Within GGA-PBEsol, Ge2Si9Sn [P31m] is found to have a mass per unit volume of 3.337 g/cm^3, an avg. NN distance r_NN of 2.384 Å, a unit-cell edge length a of 6.777 Å, a lattice constant c of 6.466 Å, a mean Sn–neighbor distance (4 nearest neighbors) of 2.556 Å and a mean Ge–neighbor distance (4 nearest neighbors) of 2.378 Å.